At the ωB97X-D3(BJ) level, the gas-phase ligand exchange SnCl4 + SiH2I2 → SnCl3I + SiH2ClI shows an entropy of activation at 298 K and 1 bar (singlet pathway, from separated reactants) of -165.8 J/(mol K) and a zero-point energy of the singlet transition state relative to the separated reactants of 1.9 kJ/mol.
At the ωB97X-D3(BJ) level, the ligand redistribution MoOF$_{4}$(g) + SiH$_{2}$Cl$_{2}$(g) → MoOClF$_{3}$(g) + SiH$_{2}$ClF(g) shows an entropy of activation at 298 K and 1 bar (singlet pathway, from separated reactants) of -166.7 J/(mol K) and a zero-point energy of the singlet transition state relative to the separated reactants of 3.1 kJ/mol.
At the ωB97X-D3(BJ) level, the protonolysis reaction WCl$_{6}$(g) + HCOOH(g) → W(HCOO)Cl$_{5}$(g) + HCl(g) shows an entropy of activation at 298 K and 1 bar (singlet pathway, from separated reactants) of -163.6 J/(mol K) and a zero-point energy of the singlet transition state relative to the separated reactants of -5.7 kJ/mol.
At the ωB97X-D3(BJ) level, the ligand redistribution B(CH$_{3}$)$_{3}$(g) + SiH$_{2}$Cl$_{2}$(g) → BCl(CH$_{3}$)$_{2}$(g) + SiH$_{2}$ClCH$_{3}$(g) shows an entropy of activation at 298 K and 1 bar (singlet pathway, from separated reactants) of -193.9 J/(mol K) and a zero-point energy of the singlet transition state relative to the separated reactants of 12.9 kJ/mol.
At the ωB97X-D3(BJ) level, the gas-phase silylation Al(CH3CH(CH3)O)(CH3)2 + SiH4 → Al(SiH3)(CH3)2 + CH3CH(CH3)OH shows an entropy of activation at 298 K and 1 bar (singlet pathway, from separated reactants) of -153.9 J/(mol K) and a zero-point energy of the singlet transition state relative to the separated reactants of -0.4 kJ/mol.
At the ωB97X-D3(BJ) level, the gas-phase reaction Mo(MeCp)(CO)(NO) + Si(OH)(NH2)3 → MoH(OSi(NH2)3)(MeCp)(CO)(NO) (second reactant: a molecular model of a silanol on nitride; surface modeled: silicon nitride) shows an entropy of activation at 298 K and 1 bar (singlet pathway, from separated reactants) of -193.9 J/(mol K) and a zero-point energy of the singlet transition state relative to the separated reactants of -8.5 kJ/mol.
At the ωB97X-D3(BJ) (ωB97X-V for some structures) level, the gas-phase reaction MoOF4 + SiF(OSiH3)3 → Mo(OSi(OSiH3)3)F5 (second reactant: a molecular model of a fluoride; surface modeled: silica) shows an entropy of activation at 298 K and 1 bar (singlet pathway, from separated reactants) of -194.9 J/(mol K) and a zero-point energy of the singlet transition state relative to the separated reactants of 2.4 kJ/mol.
According to ωB97X-D3(BJ), the gas-phase reaction SiCl3(CH2CH2CH3) + Si(NH2)3 → SiCl2(CH2CH2CH3) + SiCl(NH2)3 (second reactant: a molecular model of a K centre, which is a threefold Si with an unpaired electron; surface modeled: silicon nitride) has a molar activation entropy from infinitely separated reactants along the doublet reaction path at 1 bar and 298 K of -191.2 J/(mol K) and a ΔZPE‡ (doublet, relative to separated reactants) of 5.7 kJ/mol.
At the ωB97X-D3(BJ) level, the gas-phase silylation Ti(N(CH3)2)2Cl2 + SiH4 → Ti(N(CH3)2)2(SiH3)Cl + HCl shows an entropy of activation at 298 K and 1 bar (singlet pathway, from separated reactants) of -155.7 J/(mol K) and a zero-point energy of the singlet transition state relative to the separated reactants of -0.6 kJ/mol.
At the ωB97X-D3(BJ) level, the gas-phase ligand exchange In(CH3)3 + SiH2Cl2 → In(CH3)2Cl + SiH2ClCH3 shows an entropy of activation at 298 K and 1 bar (singlet pathway, from separated reactants) of -192.2 J/(mol K) and a zero-point energy of the singlet transition state relative to the separated reactants of 7.8 kJ/mol.
At the ωB97X-D3(BJ) level, the gas-phase reaction HCl + Si(OH)(OSiH3)3 → H2O + SiCl(OSiH3)3 (second reactant: a molecular model of a lone silanol; surface modeled: silica) shows an entropy of activation at 298 K and 1 bar (singlet pathway, from separated reactants) of -184.5 J/(mol K) and a zero-point energy of the singlet transition state relative to the separated reactants of 16.8 kJ/mol.
According to ωB97X-D3(BJ), the gas-phase silylation reaction AlH(CH$_{3}$)$_{2}$ + Si$_{2}$Cl$_{6}$ → Al(SiCl$_{3}$)(CH$_{3}$)$_{2}$ + SiHCl$_{3}$ has an entropy of activation at 298 K and 1 bar (singlet pathway, from separated reactants) of -183.3 J/(mol K) and a zero-point energy of the singlet transition state relative to the separated reactants of 10.0 kJ/mol.